Formula & Case & Method & Remark & Result \\
\hline
bare Si0.5Ge0.5(100) in the p(2×2) buckled-dimer reconstruction & Cl atom (bonded to Si, and to Si of the surface) of intact adsorbed SiMe3Cl, coverage = 0.82/nm2 & PBEsol ΔSCF on r²SCAN+rVV10 geometries & not checked against measurements; one random arrangement of the alloy; at best metastable, as a reacted form is lower & shift in chlorine 2p3/2 binding energy from that of chlorine bonded to silicon in trimethylchlorosilane (TMCS) vapor -0.23 eV \\
bare θ-TaN(0001), ending in Ta & Cl atom (bonded to 3 Ta of the surface; one of 3 alike) of reacted MoCl5 (split into Cl2Mo (on Ta) and 3 × Cl (on Ta)), coverage = 1.12/nm2 & r²SCAN ΔSCF on r²SCAN+rVV10 geometries & not checked against measurements; the surface is metastable, as it has a lower form; other products may be lower & Cl 2p3/2 binding energy shift relative to Cl bonded to H in gas-phase HCl (work function of the adsorbate-free surface added) -2.15 eV; Cl 2p3/2 BE shift, initial-state part (adsorbate-free surface WF added, reference: Cl bonded to H in gas-phase HCl) 1.99 eV; Cl 2p3/2 BE shift due to final-state effects, referenced to Cl bound to H in HCl vapor (WF of the adsorbate-free surface added to the BE) -4.14 eV \\